{"formula": "monoclinic BiIn2O5", "sg": "C2/c, No. 15", "xc": "rev-vdW-DF2", "remark": "doubtful: the average over energy may be far from the value at the Fermi level itself, and can even change the other way", "DOS within ~0.4 eV of E_F [states/eV per atom]": 0.263}
{"formula": "tetragonal AlCLaY2", "sg": "P4/mmm, No. 123", "case": "neutral missing carbon atom, 40-atom supercell", "xc": "r2SCAN", "DOS within ~0.4 eV of E_F [states/eV per atom]": 0.466}